[HSE06 hybrid DFT] copper(II) tantalate (CuTa2O6) [Imm2, #44], (100) surface, 5.7 Å film: ionization potential = 7.7 eV